DFT results

At the r²SCAN+rVV10 level, CdP2Si chalcopyrite shows a net magnetic moment μ of 0.0 μ_B/atom.
At the r²SCAN+rVV10 level, CaLiO4P (space group No. 82) shows a net magnetic moment μ of 0.0 μ_B/atom.
According to r²SCAN+rVV10, CPbZr2 MAX phase has a net magnetic moment μ of 0.0 μ_B/atom.
At the DFT-r2SCAN level, Zr2GeAs3 (space group Pmc21) shows a net magnetic moment μ of 0.0 μ_B/atom.
At the DFT-r2SCAN level, Al2Ca3P4 (space group No. 15) shows a net magnetic moment μ of 0.0 μ_B/atom.
According to r²SCAN+rVV10, CsCl-type TlBr (space group Pm-3m) has a net magnetic moment μ of 0.0 μ_B/atom.
According to DFT-r2SCAN, Ge3Nb5 (space group No. 193) has a net magnetic moment μ of 0.0 μ_B/atom.
At the DFT-r2SCAN level, ZrAl4 (space group Imma) shows a net magnetic moment μ of 0.0 μ_B/atom.
At the r²SCAN+rVV10 level, CsPdSb (space group No. 129) shows a net magnetic moment μ of 0.0 μ_B/atom.
According to r²SCAN+rVV10, Rb3Au3Sb2 (space group R-3m) has a net magnetic moment μ of 0.0 μ_B/atom.
At the DFT-PBE level, IOs2Th2 (space group No. 187) shows a net magnetic moment μ of 0.0 μ_B/atom.
At the DFT-r2SCAN level, CuO2Sm (space group No. 166) (remark: 4f moments left out) shows a net magnetic moment μ of 0.0 μ_B/atom.
According to DFT-r2SCAN, Pd8Y3Zr4 (space group No. 139) has a net magnetic moment μ of 0.0 μ_B/atom.
According to r²SCAN+rVV10, Th2COSe (space group P3m1) has a net magnetic moment μ of 0.0 μ_B/atom.
According to DFT-PBE, rock-salt LuS (space group No. 225) has a net magnetic moment μ of 0.0 μ_B/atom.
According to DFT-r2SCAN, BaBiF6Rb (space group No. 143) has a net magnetic moment μ of 0.0 μ_B/atom.